DFT results

TiVC in Cmmm, #65 was studied in r²SCAN+SOC, where its density of states within about 0.2 eV of the Fermi energy equals 0.533 states/eV per atom.